First-principles data

DFT-LDA predicts that neutral Ge on the W site (GeW) in TaWGe2Si2 [#123] (24-atom supercell) has a density of states within about 0.4 eV of the Fermi level of 0.322 states/eV per atom. HSE predicts that sodium lithium manganese bromide (NaLiMnBr4) [#82] has an electron effective mass of 0.40 m_e. OFR2 predicts that a neutral W self-interstitial (W_{i}) in hP16-tungsten triboride (48-atom supercell) has a density of states within about 0.4 eV of the Fermi level of 0.232 states/eV per atom. PET-OMAD-S (machine-learned potential) predicts that a neutral Pt vacancy (site 4 of 5) in Y2Pt8P [Cm] (33-atom cell, from the pure elements) has a formation energy of 1.66 eV. HSE gives the (10-10) surface plane of CoPt5 intermetallic [#189] (4.1 Å thick) (remark: doubtful: it includes the strain energy of another functional's geometry) a surface energy of 1.79 J/m2. GGA-PBEsol gives neutral Mo on the Ag site (MoAg) (site 1 of 2) in Mo12PtAg2Al intermetallic [#10] (32-atom supercell) a density of states within about 0.4 eV of the Fermi level of 0.713 states/eV per atom. r²SCAN gives Nb5Ru6Pt intermetallic [#71] a formation energy of -0.32 eV/atom. r²SCAN gives the (11-20) surface of Hf2ZrVN4 [R3m] (4.7 Å film) a density of states within about 0.2 eV of the Fermi level of 0.386 states/eV per atom. r²SCAN+D3(BJ) gives GaAl4N2P3 [#119] a formation energy of -0.78 eV/atom. rSCAN gives a neutral C interstitial in Hf5NbAl2C4 [P3m1] (36-atom cell) a density of states within about 0.4 eV of the Fermi level of 0.261 states/eV per atom. vdW-DF-cx gives KSeO4 [#2] a formation energy of -0.94 eV/atom. DFT-LDA predicts that a neutral Re self-interstitial (Re_{i}) in rubidium rhenium bromide (Rb2ReBr6) [#225] (36-atom supercell) (remark: not the ground state; doubtful: the moment doesn't fit the electron count, so bands are partly filled on this k-mesh) has a net spin moment of the cell of 8.307 μB and a largest spin moment on one atom of 1.994 μB.